Calculated properties

* clean (1̄11)-oriented monoclinic HfO₂ surface, O atom (bonded to Mo, and to Hf of the surface) of intact adsorbed MoO2Cl2, coverage 0.76 per nm²: r²SCAN+rVV10 length of the O–Mo bond 1.77 Å, distance from adsorbate O to the bonded surface Hf atom 2.13 Å, height h above the top non-H atom of the adsorbate-free slab 0.7 Å
* clean (111) surface of palladium, O atom (in ClMoO2; bonded to Mo) of the adsorbed product of the step MoO2Cl2 → MoO2Cl* + Cl*, coverage 0.95 per nm²: r²SCAN+rVV10 (remark: the product may have lower forms) length of the O–Mo bond 1.69 Å, height h above the top non-H atom of the adsorbate-free slab 3.2 Å
* amorphous InGaZnO₄ bearing 6.9 OH groups per square nanometer, O atom (bonded to Mo; accepting an H bond from O) of intact adsorbed MoO2Cl2, coverage 0.86 per nm²: r²SCAN+rVV10 (remark: one small patch, and a learned potential made the glass; the surface is metastable, as it has a lower form; partly dissociated, with a bond stretched by over 18%; at best metastable, as a reacted form is lower; a bond of the surface opens) length of the O–Mo bond 1.71 Å, length of the hydrogen bond accepted from oxygen, measured between H and the acceptor 1.68 Å, height h above the top non-H atom of the adsorbate-free slab 0.0 Å
* clean (110) surface of tungsten, O atom (in ClMoO2; bonded to Mo, and to W of the surface) of the adsorbed product of the step MoO2Cl2 → MoO2Cl* + Cl*, coverage 0.88 per nm²: r²SCAN+rVV10 (remark: the product may have lower forms) length of the O–Mo bond 1.88 Å, distance from adsorbate O to the bonded surface W atom 1.92 Å, height h above the top non-H atom of the adsorbate-free slab 2.1 Å